Task: estimate the HSE06 hybrid DFT result for CaZnBiH (space group P3m1).
Answer: theoretical electronic band gap 1.15 eV

Q: What does HSE06 hybrid DFT give for Ti6HfAl (space group P-6m2) (1/1 superlattice)?
A: The theoretical electronic band gap is 0.00 eV.

Task: estimate the HSE06 hybrid DFT result for InAl2GaAs2Sb2 (space group P1).
Answer: theoretical electronic band gap 1.45 eV

Q: What does GGA-PBEsol give for Sr3Zn (space group P4/mmm)?
A: The theoretical electronic band gap is 0.00 eV.

In the lab, ZnSiAs2 (I-42d) shows a band gap of 1.74 eV (chalcopyrite, 300 K).
Q: What does HSE06 hybrid DFT give for chalcopyrite zinc silicon diarsenide?
A: The theoretical electronic band gap is 1.82 eV.

Q: What does HSE06 hybrid DFT give for TaNbGa (space group I4mm)?
A: The theoretical electronic band gap is 0.00 eV.

Q: What does DFT-LDA give for LiLuPdSi (space group F-43m)?
A: The theoretical electronic band gap is 0.55 eV.

Task: estimate the HSE03 result for Zr8NiPtGa2 (space group P422).
Answer: theoretical electronic band gap 0.00 eV

Q: What does GGA-PBEsol give for Fe6AlCd (space group P-4m2) (2/2 superlattice)?
A: The theoretical electronic band gap is 0.00 eV.

Q: What does DFT-LDA give for Ni2BC (space group Amm2) (1/1 superlattice)?
A: The theoretical electronic band gap is 0.00 eV.

Task: estimate the HISS result for a two-dimensional structure of GaAlSeS (parallel-stacked bilayer, Se on top of Se).
Answer: theoretical electronic band gap 2.49 eV

Task: estimate the GLLB-SC result for Ba3STeSe (space group P2/m) (1 + 1 superlattice).
Answer: theoretical electronic band gap 3.53 eV

Q: What does rSCAN give for ordered Ta0.5Nb0.5S2 (space group P-6m2) (1/1 superlattice)?
A: The theoretical electronic band gap is 0.00 eV.

Q: What does HSE06 hybrid DFT give for Ba2SrMgSe2S2 (space group P2/m) (2/2 superlattice)?
A: The theoretical electronic band gap is 2.73 eV.

Task: estimate the GGA-PBEsol result for scheelite calcium tungsten oxide.
Answer: theoretical electronic band gap 4.10 eV

Task: estimate the DSH result for ordered Mg0.5Cd0.5At2 (space group P222_1) (2/2 superlattice).
Answer: theoretical electronic band gap 3.81 eV